* trigonal Ti3O(0001)/cubic CsBr(100): r2SCAN+rVV10 closest atomic contact across the interface 2.56 Å, interfacial dipole 1.18 eV
* NiAs-type RhTe(10-10)/orthorhombic ScAlN2(110) [wurtzite (10-10)]: r2SCAN+rVV10 closest atomic contact across the interface 2.06 Å, interfacial dipole 1.36 eV
* α2-Ti3Al(10-10)/orthorhombic Al4CO4(010): r2SCAN+rVV10 closest atomic contact across the interface 1.97 Å, interfacial dipole -0.515 eV
* orthorhombic Fe3Al2Si4(010)/tetragonal InGaSb2(112) [zincblende (110)]: r2SCAN+rVV10 closest atomic contact across the interface 2.34 Å, interfacial dipole -0.122 eV
* trigonal CuScS2(11-20)/cubic Si(111): r2SCAN+rVV10 closest atomic contact across the interface 2.21 Å
* cubic YPt3(100)/orthorhombic SrH2(011): r2SCAN+rVV10 closest atomic contact across the interface 1.73 Å, interfacial dipole 2.91 eV
* α-Al(100)/sillenite Bi12SiO20(100): r2SCAN+rVV10 closest atomic contact across the interface 1.73 Å, interfacial dipole 0.645 eV
* monoclinic LaNbO4(010)/cubic C(111): r2SCAN+rVV10 closest atomic contact across the interface 1.43 Å